Calculated properties

According to PBEsol, Ga2YZn2 (Fmmm) has a volume per atom of 18 Å³/atom.

At the r2SCAN+D3(BJ) level, InScGaB2N5 (Cm) shows a volume per atom of 10 Å³/atom.